{"compound": "SnKBr₃", "space_group": "R3̄", "method": "r2SCAN+rVV10", "self-trapping energy for holes [eV]": 0.78, "energy of the self-trapped hole level above the valence band maximum [eV]": 1.97}
{"compound": "CsSc4Ru2Te", "space_group": "P4/nmm", "system": "(001) surface, another cut", "method": "PBE", "specific surface energy [J/m^2]": 0.29}
{"compound": "Y6H8Se5", "space_group": "R3m", "method": "r2SCAN+rVV10", "atomic volume [Å³/atom]": 15.6}
{"compound": "(112) Cd₂Pd₂Ac surface", "space_group": "I4/mmm", "method": "RPBE", "E_ad of H using RPBE [eV]": -0.17, "CO adsorption energy using the revised PBE functional of Hammer, Hansen and Nørskov [eV]": -0.72, "relative adsorption energy E_ad(H) − E_ad(CO) at the RPBE level [eV]": 0.54}